First-principles data

The reaction Si-O + HBr → Si-Br + H-O of one molecule with one Si-O bond in La<sub>2</sub>Si<sub>2</sub>O<sub>7</sub> with an amorphous structure (attack at the Si of one SiO4 unit, 1.66 Å bond taken as typical, leaving O shared by 2 Si with a bridging angle of 118°) was studied in r2SCAN on r2SCAN+rVV10 geometries (remark: barely checked against measurements; a learned potential made the glass; other bonds change too; probably about 0.2 eV too low, to judge by coupled cluster on molecules; the search is unsure in glasses with a metal; the highest of 3 saddles; a higher saddle may lie on the way), where its transition-state energy relative to the gas-phase molecule and pristine glass equals 2.32 eV. Within PBE0-D3(BJ) on r2SCAN+rVV10 geometries, the reaction Si-H + HBr → Si-Br + H2 of one molecule with one Si-H bond in hydrogenated amorphous silicon carbonitride (SiCN:H) with 21% H (modelled as Si46N32C26H28) (at one 1.49 Å bond picked for a low transition state, with the attacked Si bonded to H at 1.49, N at 1.81, C at 1.94 and C at 2.13 Å, and the leaving H to 1 Si) (remark: barely checked against measurements; the glass is a bond-switching model; this glass's gap and easiest reactions may be those of defects; probably about 0.2 eV too low, to judge by coupled cluster on molecules; the highest of 2 saddles) is found to have a transition-state energy relative to the gas-phase molecule and pristine glass of 0.09 eV and a barrier height from the molecule's lowest-energy configuration adjacent to the bond of 0.72 eV. Within rev-vdW-DF2 on r2SCAN+rVV10 geometries, the reaction Si-O + H2S → Si-SH + H-O of one molecule with one Si-O bond in amorphous phosphosilicate with a 1:8 phosphorus-to-silicon atom ratio (represented by Si<sub>32</sub>P<sub>4</sub>O<sub>74</sub>) (attack at the Si of one SiO4 unit, 1.62 Å bond taken as typical, leaving O shared by 2 Si with a bridging angle of 148°) (remark: barely checked against measurements; the glass is a bond-switching model; probably about 0.2 eV too low, to judge by coupled cluster on molecules) is found to have a transition-state energy relative to the gas-phase molecule and pristine glass of 2.16 eV and a barrier height from the molecule's lowest-energy configuration adjacent to the bond of 1.37 eV. Within r2SCAN+rVV10, the reaction Si-C + HCl → Si-Cl + H-C of one molecule with one Si-C bond in H-free amorphous silicon oxycarbide with 9 at.% C (Si<sub>42</sub>C<sub>10</sub>O<sub>64</sub> model) (one typical bond, r(Si–C) = 1.89 Å, CN(attacked Si) = 2 O + 2 C, CN(leaving C) = 4 Si, θ at C = 84°, 103°, 112° relative to the bond) (remark: barely checked against measurements; the glass is a bond-switching model; other bonds change too; probably about 0.2 eV too low, to judge by coupled cluster on molecules) is found to have a transition-state energy relative to the gas-phase molecule and pristine glass of 4.23 eV and a barrier height from the molecule's lowest-energy configuration adjacent to the bond of 2.73 eV. Within RPBE//r2SCAN+rVV10, the reaction O-Co(C5H5)* + NH3 → O-Co(NH2)* + CpH (co-reactant's ligand exchange; following O-H* + CoCp2 → O-Co(C5H5)* + CpH; the grafted Co is bonded to one O and one OH of the surface) on α-cristobalite SiO2(101) with 4.9 single silanols per nm² (1.63 nm² cell) (remark: r2SCAN+rVV10 missed its lab check on barriers; a spin crossing wasn't calculated; its electronic state is in doubt; the reference surface isn't in its lowest form) is found to have an E<sub>TS</sub> relative to separated reactants of 0.86 eV. Within HSE06-D3(BJ)//r2SCAN+rVV10 with a ωB97M-V cluster correction, the etch step (*N)2(*NH)Si(CF3) + HCl(g) → (*N)2(*NH)SiCl + CHF3(g) (HCl replacing CF3) on β-Si<sub>3</sub>N<sub>4</sub>(0001) (NH<sub>2</sub>: 6.0 nm⁻², NH: 6.0 nm⁻²) (1.50 nm² supercell) (remark: r2SCAN+rVV10 missed its lab check on barriers; a higher saddle may lie on the way) is found to have a TS energy relative to isolated reactants of 2.25 eV. The reaction Ge-S + HCl → Ge-Cl + H-S of one molecule with one Ge-S bond in GeS<sub>2</sub> with an amorphous structure (attack at the Ge of one GeS4 unit, 2.27 Å bond taken as typical, leaving S shared by 2 Ge with a bridging angle of 82°) was studied in r2SCAN+rVV10 (remark: barely checked against measurements; a learned potential made the glass; probably about 0.2 eV too low, to judge by coupled cluster on molecules; a higher saddle may lie on the way), where its transition-state energy relative to the gas-phase molecule and pristine glass equals 0.87 eV and its barrier height from the molecule's lowest-energy configuration adjacent to the bond equals 1.23 eV. The etch step (*Si)2SnCl2 + Cl(g) → (*Si)SnCl3 + *Si• (Cl• breaking the Sn-Si back bond, from the Sn side; once the site has reacted with 1 Cl2; Sn in place of the reacting Si atom) on Si(100)-(2×1), with one Cl on each dimer atom (1.18 nm² cell) was studied in r2SCAN+rVV10 (remark: this method missed its lab check on barriers; a structure isn't fully relaxed; includes the strain of a crowded layer; its electronic state is in doubt; semilocal DFT tends to lower or remove radicals' barriers; without the halogen atom's spin-orbit coupling), where its transition state energy with respect to the separated reactants equals -0.40 eV. The reaction Si-H + NH3 → Si-NH2 + H2 of one molecule with one Si-H bond in Si-rich a-SiN:H with 13 at.% H (Si<sub>52</sub>N<sub>56</sub>H<sub>16</sub> model) (at one 1.48 Å bond picked as typical, with the attacked Si bonded to H at 1.48, N at 1.75, N at 1.76 and Si at 2.25 Å, and the leaving H to 1 Si) was studied in r2SCAN on r2SCAN+rVV10 geometries (remark: barely checked against measurements; the glass is a bond-switching model; probably about 0.2 eV too low, to judge by coupled cluster on molecules), where its transition-state energy relative to the gas-phase molecule and pristine glass equals 1.61 eV and its barrier height from the molecule's lowest-energy configuration adjacent to the bond equals 1.72 eV. The reaction Zn-O + H2 → Zn-H + H-O of one molecule with one Zn-O bond in InGaZnO<sub>4</sub> with an amorphous structure (at one 2.05 Å bond chosen for a low-lying TS, where the attacked Zn has 4 O neighbors and the leaving O has 2 Ga and 2 Zn, at 99°, 113° and 126° to the bond) was studied in rev-vdW-DF2 on r2SCAN+rVV10 geometries (remark: barely checked against measurements; a learned potential made the glass; other bonds change too; probably about 0.2 eV too low, to judge by coupled cluster on molecules; the search is unsure in glasses with a metal; reducing the cations instead may be far more favourable), where its transition-state energy relative to the gas-phase molecule and pristine glass equals 0.79 eV and its barrier height from the molecule's lowest-energy configuration adjacent to the bond equals 0.81 eV. The reaction Si-CH3 + CH3OH → Si-OCH3 + CH4 of one molecule with one Si-CH3 bond in organosilicate glass (SiCOH) with CH3/Si = 1 (Si<sub>22</sub>C<sub>22</sub>O<sub>33</sub>H<sub>66</sub> model) (one bond selected for low E<sub>TS</sub>, r = 1.84 Å, θ(Si–C–X) = 111°/111°/112°, nearest neighbors of attacked Si: 3 O and 1 C, of leaving C: 3 H and 1 Si) was studied in PBE0-D3(BJ) on r2SCAN+rVV10 geometries (remark: barely checked against measurements; the glass is a bond-switching model; probably about 0.2 eV too low, to judge by coupled cluster on molecules), where its transition-state energy relative to the gas-phase molecule and pristine glass equals 1.63 eV and its barrier height from the molecule's lowest-energy configuration adjacent to the bond equals 2.15 eV. Within r2SCAN on r2SCAN+rVV10 geometries, the reaction Si-Si + HBr → Si-Br + H-Si of one molecule with one Si-Si bond in non-crystalline SiOₓ of composition x = 1.75 (Si<sub>40</sub>O<sub>70</sub> cell) (one site selected for a low-lying transition state, d(Si–Si) = 2.37 Å, attacked Si with 3 O and 1 Si neighbors, leaving Si with 3 O and 1 Si, ∠ at the latter = 107°, 110° and 112° from this bond) (remark: barely checked against measurements; the glass is a bond-switching model; other bonds change too; probably about 0.2 eV too low, to judge by coupled cluster on molecules) is found to have a transition-state energy relative to the gas-phase molecule and pristine glass of 1.23 eV and a barrier height from the molecule's lowest-energy configuration adjacent to the bond of 1.07 eV. The reaction Ge-Ge + H2O → Ge-OH + H-Ge of one molecule with one Ge-Ge bond in GeSe with an amorphous structure (at one representative 2.47 Å bond, attacked Ge coordinated to 2 Se and 2 Ge, leaving Ge coordinated to 2 Se and 2 Ge at 91°, 102° and 151° to that bond) was studied in r2SCAN+rVV10 (remark: barely checked against measurements; a learned potential made the glass; probably about 0.2 eV too low, to judge by coupled cluster on molecules), where its transition-state energy relative to the gas-phase molecule and pristine glass equals 1.89 eV and its barrier height from the molecule's lowest-energy configuration adjacent to the bond equals 2.42 eV. Within r2SCAN on r2SCAN+rVV10 geometries, the reaction Si-OH + HBr → Si-Br + H2O of one molecule with one Si-OH bond in amorphous Si<sub>36</sub>O<sub>75</sub>H<sub>6</sub> cell representing SiO<sub>2</sub> with one OH per six silicon atoms (lowest obtained in a survey of bonds of the same type) (remark: barely checked against measurements; the glass is a bond-switching model; probably about 0.2 eV too low, to judge by coupled cluster on molecules) is found to have a transition-state energy relative to the gas-phase molecule and pristine glass of 0.93 eV. Within r2SCAN+rVV10, the reaction Si-N + H2S → Si-SH + H-N of one molecule with one Si-N bond in amorphous SiOCN (hydrogen content 11 at.%, cell composition Si<sub>40</sub>O<sub>40</sub>N<sub>18</sub>C<sub>10</sub>H<sub>14</sub>) (single site selected for low E<sub>TS</sub>, d(Si–N) = 1.72 Å, attacked Si bonded to 1 O + 3 N, leaving N to 1 H + 2 Si at θ = 116°, 116° from this bond) (remark: barely checked against measurements; the glass is a bond-switching model; probably about 0.2 eV too low, to judge by coupled cluster on molecules; the attacked bond doesn't fully break) is found to have a transition-state energy relative to the gas-phase molecule and pristine glass of 0.14 eV and a barrier height from the molecule's lowest-energy configuration adjacent to the bond of 0.68 eV. The reaction Si-C + H2S → Si-SH + H-C of one molecule with one Si-C bond in organosilicate glass (SiCOH) with CH2 as a quarter of its bridges (modelled as Si32C16O48H32) (at one 1.87 Å bond picked for a low transition state, with the attacked Si bonded to 2 O and 2 C, and the leaving C to 2 H and 2 Si at angles of 109°, 110° and 111° to the bond) was studied in rev-vdW-DF2 on r2SCAN+rVV10 geometries (remark: barely checked against measurements; the glass is a bond-switching model; probably about 0.2 eV too low, to judge by coupled cluster on molecules), where its transition-state energy relative to the gas-phase molecule and pristine glass equals 1.78 eV and its barrier height from the molecule's lowest-energy configuration adjacent to the bond equals 2.36 eV. Within r2SCAN+rVV10, the reaction Hf-O + HBr → Hf-Br + H-O of one molecule with one Hf-O bond in Hf<sub>2</sub>Si<sub>2</sub>O<sub>5</sub>N<sub>2</sub> with an amorphous structure (at one 2.02 Å bond picked for a low transition state, with the attacked Hf bonded to 3 O and 2 N, and the leaving O to 1 Si and 1 Hf at an angle of 104° to the bond) (remark: barely checked against measurements; a learned potential made the glass; probably about 0.2 eV too low, to judge by coupled cluster on molecules; the search is unsure in glasses with a metal; the attacked bond doesn't fully break) is found to have a transition-state energy relative to the gas-phase molecule and pristine glass of 0.55 eV and a barrier height from the molecule's lowest-energy configuration adjacent to the bond of 0.14 eV. Within r2SCAN+rVV10, the etch step (*Ge)(*Si)GeCl2 + Cl(g) → (*Si)GeCl3 + *Ge• (Cl• breaking the Ge-Ge back bond; once the site has reacted with 1 Cl2) on Si<sub>0.5</sub>Ge<sub>0.5</sub>(100)-(2×1) slab with every dimer atom bonded to a single Cl (at a site where one Ge atom starts bonded to Cl at 2.18, Cl at 2.27, Si at 2.44, Ge at 2.53 Å, 1.22 nm² cell) (remark: this method missed its lab check on barriers; includes the strain of a crowded layer; one random arrangement of the alloy; semilocal DFT tends to lower or remove radicals' barriers; the saddle may be that of another motion; without the halogen atom's spin-orbit coupling) is found to have a transition state energy with respect to the separated reactants of -0.31 eV. Within PBE0-D3(BJ) on r2SCAN+rVV10 geometries, the reaction Si-H + HBr → Si-Br + H2 of one molecule with one Si-H bond in hydrogenated amorphous silicon, with 10% H (modelled as H12Si108) (at one 1.5 Å bond picked as typical, with the attacked Si bonded to H at 1.50, Si at 2.33, Si at 2.35 and Si at 2.48 Å, and the leaving H to 1 Si) (remark: barely checked against measurements; a learned potential made the glass; some cells of the glass have a lower form; probably about 0.2 eV too low, to judge by coupled cluster on molecules) is found to have a transition-state energy relative to the gas-phase molecule and pristine glass of 0.91 eV. The reaction Si-CH3 + HBr → Si-Br + CH4 of one molecule with one Si-CH3 bond in a-SiC:H with 42 at.% H (modeled as Si<sub>40</sub>C<sub>44</sub>H<sub>60</sub>) (lowest obtained in a survey of bonds of the same type) was studied in PBE0-D3(BJ) on r2SCAN+rVV10 geometries (remark: barely checked against measurements; the glass is a bond-switching model; probably about 0.2 eV too low, to judge by coupled cluster on molecules; a higher saddle may lie on the way), where its transition-state energy relative to the gas-phase molecule and pristine glass equals 0.70 eV. Within r2SCAN+rVV10, the reaction Si-O + NH3 → Si-NH2 + H-O of one molecule with one Si-O bond in ZrSiO<sub>4</sub> with an amorphous structure (attack at the Si of one SiO4 unit, 1.64 Å bond taken as typical, leaving O shared by 2 Si with a bridging angle of 120°) (remark: barely checked against measurements; a learned potential made the glass; other bonds change too; probably about 0.2 eV too low, to judge by coupled cluster on molecules; the search is unsure in glasses with a metal; the highest of 2 saddles) is found to have a transition-state energy relative to the gas-phase molecule and pristine glass of 1.97 eV. Within r2SCAN+rVV10, the reaction Si-CH3 + HBr → Si-Br + CH4 of one molecule with one Si-CH3 bond in porous organosilicate glass (SiCOH) with two methyl groups to three Si (modelled as Si27C18O45H54) (at one 1.84 Å bond picked for a low product, with the attacked Si bonded to 3 O and 1 C, and the leaving C to 3 H and 1 Si at angles of 110°, 111° and 111° to the bond) (remark: barely checked against measurements; the glass is a bond-switching model; probably about 0.2 eV too low, to judge by coupled cluster on molecules) is found to have a transition-state energy relative to the gas-phase molecule and pristine glass of 1.46 eV and a barrier height from the molecule's lowest-energy configuration adjacent to the bond of 1.70 eV. Within r2SCAN on r2SCAN+rVV10 geometries, the reaction Al-O + NH3 → Al-NH2 + H-O of one molecule with one Al-O bond in Al<sub>2</sub>SiO<sub>5</sub> with an amorphous structure (lowest obtained in a survey of bonds of the same type) (remark: barely checked against measurements; a learned potential made the glass; probably about 0.2 eV too low, to judge by coupled cluster on molecules; the search is unsure in glasses with a metal; the attacked bond doesn't fully break) is found to have a transition-state energy relative to the gas-phase molecule and pristine glass of -0.12 eV. The reaction Zn-O + NH3 → Zn-NH2 + H-O of one molecule with one Zn-O bond in amorphous ZnSnO3 (at one 1.96 Å bond picked for a low product, with the attacked Zn bonded to 4 O, and the leaving O to 3 Zn and 1 Sn at angles of 98°, 109° and 148° to the bond) was studied in rev-vdW-DF2 on r2SCAN+rVV10 geometries (remark: barely checked against measurements; a learned potential made the glass; other bonds change too; probably about 0.2 eV too low, to judge by coupled cluster on molecules; the search is unsure in glasses with a metal; the attacked bond doesn't fully break; includes a lasting rearrangement of the glass), where its transition-state energy relative to the gas-phase molecule and pristine glass equals 1.94 eV.